DFT-r2SCAN predicts that a Ti substitutional on Cu (TiCu) in Cu-Al compound CuAl2 (No. 140) has a point-defect relaxation volume from a 192-site supercell calculation of 12.1 Å3, a separation between the defect atom and its nearest Cu neighbour of 2.43 Å and a Q_Bader(Ti), defect atom of 0.63 e. r2SCAN+rVV10 predicts that the reaction O-H* + Hf(NMe2)4 → O-Hf(NMe2)3* + HNMe2 (Hf(NMe2)4 = tetrakis(dimethylamido)hafnium) at a full inhibitor layer of pivalic acid (bound by tBuCOOH + OH* → C5H9O2* + H2O; 3.3 per nm²), less one molecule per cell, on amorphous HfO2 with 6.7 OH per nm² (1.19 nm² cell) (remark: not checked against measurements; one patch of a glass that a learned potential made) has an E_TS relative to the separated reactants of -0.16 eV, an energy barrier with respect to the adsorbed state of 0.89 eV, a ΔE_TS = E_TS(with inhibitor) − E_TS(without inhibitor), best site on each surface of 1.89 eV, a reaction energy from the separated reactants to the adsorbed products of -0.70 eV and a reaction energy including product desorption, relative to the separated reactants of -0.89 eV. optB88-vdW//rev-vdW-DF2 gives CH2CH2OH adsorbed on Ru(0001) in the presence of 1.3 preadsorbed ethylbenzene molecules per nm² (1.59 nm² cell, PhEt: ethylbenzene) (remark: the same calculation in rev-vdW-DF2 missed its lab check on clean surfaces; the clean surface's cell may differ in width) a shift in adsorption energy vs. the clean surface (positive if weaker) of 0.17 eV. harmonic transition-state theory on r2SCAN+rVV10//rev-vdW-DF2 predicts that the decomposition of the SiI adsorbate to I and Si adatoms on silicon-terminated tetragonal MoSi2(112) (remark: the same calculation in rev-vdW-DF2 missed its lab check on barriers) has a lg(k_rev/s⁻¹) at 300 °C, site-normalised, unit coverages of 6.2. ωB97X-D3(BJ) predicts that gaseous Co(C2H4)2⁻ (triplet, anion of: bis(ethylene)cobalt) has a zero-point vibrational energy of 2.789 eV. detailed balance with unit sticking on RPBE//rev-vdW-DF2 predicts that chd adsorbed on Rh(211) (chd: 1,3-cyclohexadiene) (remark: the same calculation in rev-vdW-DF2 missed its lab check on binding energies) has a desorption rate constant at 200 °C, log10(k/s⁻¹) of 2.1, a desorption rate constant at 300 °C, log10(k/s⁻¹) of 4.8 and a desorption rate constant at 400 °C, log10(k/s⁻¹) of 6.7. RPBE//rev-vdW-DF2 predicts that the reaction CHCHCCHCH* → CHCHCCH* + CH* on Co/Si-terminated CoSi2(110) (remark: not checked against measurements) has a ΔE_r (each adsorbed species calculated separately) of 0.75 eV. HSE06 at r2SCAN's lattice predicts that a pair made of H in an interstitial position and H in an interstitial position (H_i–H_i) in B4 ZnO (charge 0, C3v symmetry, local vibrational mode: the 2nd highest of 3, mainly a rattling of the whole H2 molecule, 2-fold degenerate) has a harmonic wavenumber of 964 cm⁻¹. RPBE//rev-vdW-DF2 gives CH2CHCHC(ads) → CHCHCHC(ads) + H(ads) on CoSi(100) with mixed Co/Si termination a forward barrier E_a,fwd, referenced to the adsorbed reactant of 0.36 eV. a collision-limit estimate on ωB97M(2)//PBE0-D3(BJ) gives the gas-phase reaction SiMe3Br → SiMe2Br + Me (remark: not checked against measurements) a maximum possible log10 k∞ at 200 °C, k∞ in s⁻¹ of -24.3, a maximum possible log10 k∞ at 300 °C, k∞ in s⁻¹ of -16.7 and a maximum possible log10 k∞ at 400 °C, k∞ in s⁻¹ of -11.4. DFT-PBEsol predicts that interstitial C at the metastable form of the coincidence interface of Si-terminated NiSi2(111) with O-terminated α-quartz SiO2(0001) (A = 0.88 nm² per solute, coincidence lattice of 7:4 surface meshes, azimuthal rotation 19.1°, SiO2 strained by 2.4% and 2.4%) (remark: not checked against measurements; an idealized interface, with no sites tried inside the SiO2; the partner has distorted; the clean interface may be only metastable) has a ΔE_seg for the preferred segregation site, vs an interstitial site in bulk NiSi2 (<0 = bound) of -2.34 eV. r2SCAN-D4//ωB97X-D3(BJ) predicts that the gas-phase dissociative electron attachment e⁻ + ZnEt2(AsH3) → ZnEt(AsH3) + C2H5⁻ (remark: not checked against measurements) has a thermodynamic energy threshold E_thr at 0 K of 3.00 eV. harmonic transition-state theory on rev-vdW-DF2 predicts that Ta(CO)3* + CO* formation from Ta(CO)4* on the (10-11) plane of ε-TaN with a terminating N layer (remark: this method missed its lab check on barriers) has a log10(k_1/s⁻¹), forward step, T = 200 °C of 8.8, a log10(k_1/s⁻¹), forward step, T = 300 °C of 9.4, a log10(k_1/s⁻¹), forward step, T = 400 °C of 9.8 and a lg(k_rev/s⁻¹) at 300 °C, site-normalised, unit coverages of 5.4. DD-PBE0 on HSE06 geometries predicts that a pair made of Zn at a substitutional site and C at a substitutional site (ZnSi–CSi) in c-Si (charge -1, spin 1/2, about Cs symmetry, nucleus: Si with 3 Si at 2.33 to 2.37 Å and 1 Zn at 2.51 Å, with the most spin, mean of 2 alike) has a local spin population from Voronoi analysis of 0.180 electrons. rev-vdW-DF2 gives the surface reaction B2* → 2 B* over the Si-terminated (10-12) plane of TaSi2 (remark: the surface itself rearranges; a lower path, on which other bonds change too, may exist) a B–B distance at the transition state (breaking bond) of 2.44 Å, a magnitude of the TS imaginary frequency with the slab atoms held fixed of 27 cm⁻¹, a net Bader charge on the adsorbate in the activated complex of -2.32 e and a ΔE_ZPE‡ for the forward reaction of -0.04 eV. DFT (LDA) gives Sc-doped wurtzite GaN with Sc on 16.7% of cation sites, confined to alternate (0001) planes (unstrained Ga40Sc8N48 supercell) (remark: not checked against measurements) a κ_⊥ (static, perpendicular to c, fixed strain) of 10.46 and an ε_zz (static, z ∥ c) at constant strain of 11.69. DFT (LDA) gives tetragonal (P42/nmc) Hf0.5Zr0.5O2 with Sc on 6.25% of the cation sites and W on 3.12% of the cation sites (stress-free, one quasi-random Zr15Hf14Sc2WO64 cell) (remark: the same calculation in r2SCAN+rVV10 missed its lab check) a ⟨ε^S⟩, static relative permittivity of 46.5, a minimum principal static dielectric constant (clamped, constant strain) of 20.4, an intermediate principal static dielectric constant at constant strain of 55.1 and a largest principal low-frequency dielectric constant, clamped (fixed strain) of 63.9. r2SCAN+rVV10 predicts that an isolated Cu adatom at an Ru-alloyed A-type step edge on Cu(111) (Ru in alternate edge sites) (remark: this method missed its lab check on metal adatoms; the added element's arrangement is assumed) has an adsorption energy at the step foot, relative to the free atom (negative = bound) of -3.981 eV. transition-state theory on ωB97M(2)//PBE0-D3(BJ) predicts that the gas-phase reaction InH2(hmds) → InH + SiMe3(NHSiMe3) (hmds: bis(trimethylsilyl)amido) (remark: not checked against measurements) has a base-10 logarithm of the high-pressure limiting rate constant (in s⁻¹) at 200 °C of -8.3, a base-10 logarithm of the high-pressure limiting rate constant (in s⁻¹) at 300 °C of -4.6 and a base-10 logarithm of the high-pressure limiting rate constant (in s⁻¹) at 400 °C of -1.9. binary-encounter-Bethe (BEB) theory on Hartree-Fock orbitals with an ωB97M-V threshold predicts that gaseous Ir(allyl) (name: (allyl)iridium) (remark: not checked against measurements; Hartree-Fock's electronic state may differ from DFT's) has an electron-impact ionisation rate coefficient for Maxwellian electrons at kT = 2 eV of 1.3e-15 m³/s, an electron-impact ionisation rate coefficient for Maxwellian electrons at kT = 3 eV of 7.1e-15 m³/s, an electron-impact ionisation rate coefficient for Maxwellian electrons at kT = 5 eV of 3.3e-14 m³/s and an electron-impact ionisation rate coefficient for Maxwellian electrons at kT = 10 eV of 1.3e-13 m³/s. transition-state theory on r2SCAN+rVV10 gives the reaction [C5H14NSi]* + Ta(NtBu)(NMe2)3 → NMe2* + [C5H14NSi]Ta(NtBu)(NMe2)2* (Ta(NtBu)(NMe2)3 = (tert-butylimido)tris(dimethylamido)tantalum) at a full inhibitor layer of (dimethylamino)trimethylsilane (bound by SiMe3(NMe2) → SiC5H14N* + ½ H2; 2.0 per nm²) on W(110) (clean surface) (1.48 nm² supercell, gas pressure 10 Pa) (remark: not checked against measurements; from a constrained structure, not a true saddle; the final products' energy is unknown; with estimated vibrations) a log10 of the net rate per site in s⁻¹ at 150 °C, ignoring competing reactions of -29.8, a log10 of the net rate per site in s⁻¹ at 250 °C, ignoring competing reactions of -25.4 and a log10 of the net rate per site in s⁻¹ at 350 °C, ignoring competing reactions of -22.4. LAK on r2SCAN geometries gives an O atom (bonded to 2 In and 1 Zn at 1.97 to 2.07 Å) in amorphous InGaZnO4 of low density (5.53 g/cm³) (defect-free, quenched sample 8) (remark: such values missed their lab check; a learned potential made the glass) a ¹⁷O QCC (C_Q) of 4.63 MHz. ωB97M-V//ωB97X-D3(BJ) predicts that the gas-phase dissociative ionization e⁻ + HfH(NMe2)2 → HfH(NMe2)⁺ + NMe2 + 2 e⁻ (remark: not checked against measurements) has a thermodynamic energy threshold E_thr at 0 K of 10.27 eV. HSE06 (partly with r2SCAN force constants) + T-matrix and Boltzmann transport gives a Li substitutional on Be (LiBe) in wurtzite BeO (No. 186) (q = -1, defect density 1×10²⁰ cm⁻³, without phonon-carrier scattering, orientational average) (remark: the same calculation in r2SCAN missed its lab check on dopants that give free carriers) a lattice thermal conductivity at 300 K with defect scattering from the mass difference only of 379 W m-1 K-1. transition-state theory on rev-vdW-DF2//r2SCAN+rVV10 predicts that the reaction O-H* + WF6 → O-WF5* + HF on TiN(111) capped by 1 ML O in the next-layer N positions, with one in three O bearing H (0.93 nm² supercell, gas pressure 10 Pa) (remark: not checked against measurements) has an Arrhenius activation energy for desorption of the gaseous product at 250 °C of 0.16 eV and a log10 k_des (k_des in s⁻¹) for the gaseous product at 250 °C of 12.7. DFT-r2SCAN gives an O2_i molecule in a-In-Ga-Zn-O at an In:Ga:Zn atomic ratio of 4:1:1 (mean over sites next to voids) (remark: a learned potential made the glass; not checked against measurements, and a related check on crystals missed) a transition level ε(0/2−) measured down from the CBM of 0.26 eV, a transition level ε(0/1−) measured down from the CBM of 0.34 eV and a transition level ε(1−/2−) measured down from the CBM of 0.18 eV. scalar-relativistic r2SCAN gives an isolated pair of neutral Pd and La atoms (lowest electronic state found) a highest occupied orbital eigenvalue ε_H at 0.35 Å of -2.01 eV, a highest occupied orbital eigenvalue ε_H at 0.4 Å of -2.40 eV, a highest occupied orbital eigenvalue ε_H at 0.45 Å of -4.45 eV, a highest occupied orbital eigenvalue ε_H at 0.5 Å of -5.49 eV, a highest occupied orbital eigenvalue ε_H at 0.6 Å of -4.51 eV and a highest occupied orbital eigenvalue ε_H at 0.7 Å of -3.87 eV. scalar-relativistic r2SCAN gives an isolated pair of neutral F and Cr atoms (lowest electronic state found, relative to the separate atoms) (remark: not checked against measurements) a pair interaction energy at an interatomic distance of 0.9 Å of 48.18 eV, a pair interaction energy at an interatomic distance of 1 Å of 28.90 eV, a pair interaction energy at an interatomic distance of 1.1 Å of 16.12 eV, a pair interaction energy at an interatomic distance of 1.2 Å of 7.334 eV, a pair interaction energy at an interatomic distance of 1.3 Å of 1.752 eV and a pair interaction energy at an interatomic distance of 1.4 Å of -1.629 eV. DFT-r2SCAN predicts that an O atom (bonded to 1 In and 3 Zn; 2.95 Å from the defect) at an O vacancy holding one H (charge +1; as H on metal; the missing O was bonded to 1 In and 3 Zn; nearest metals Zn at 1.7 Å, In at 2.1 Å, Zn at 2.2 Å, Zn at 2.5 Å and Zn at 3.1 Å) in amorphous indium-zinc oxide (1:3 In:Zn) (remark: not checked against measurements; a learned potential made the glass; without the cell's charged background, about 0.2 eV higher per unit of positive charge; with the core hole its sign may differ) has an O 1s XPS binding energy shift (initial-state approximation) referenced to the mean of all O sites in the defect-free film of 0.01 eV and an initial-state O 1s core-level binding energy shift relative to the same atom in the defect-free structure of 0.01 eV. r2SCAN-D4//PBE0-D3(BJ) gives the gas-phase reaction MoCl3 → MoCl2 + Cl a reaction enthalpy Δ_rH at T = 298 K of 393.8 kJ mol⁻¹. ωB97M-V/SMD//B3LYP-D4 gives the aqueous-phase hydrolysis of the Si-O linkage by water in the Si(OSiH3)F2-OSiH3 cluster representing SiO2 (+3 explicit H2O, pure H2O, associative) (remark: this method missed its lab check) a gas-phase electronic contribution to the activation free energy at 25 °C of 2.9 kJ mol⁻¹, a continuum solvation term of the activation Gibbs energy ΔG‡ at 25 °C of -15.3 kJ mol⁻¹, a ΔZPE term of the free-energy barrier ΔG‡ at 25 °C of 6.4 kJ mol⁻¹, a thermal contribution to the activation enthalpy (excluding zero-point energy) at 25 °C of -1.7 kJ mol⁻¹ and a −TΔS contribution to ΔG‡ at 25 °C of 50.9 kJ mol⁻¹. RPBE//rev-vdW-DF2 gives the reaction SiH4* → SiH3* + H* on Ni/Si-terminated NiSi(111) precovered with 1.3 (Cp) per nm² (1.54 nm² of surface per periodic cell) (remark: the barrier may be too low, as DFT didn't follow the whole path) a reverse E_a relative to isolated adsorbed products of 1.54 eV and a transition-state energy relative to the gas-phase reactant of 0.35 eV.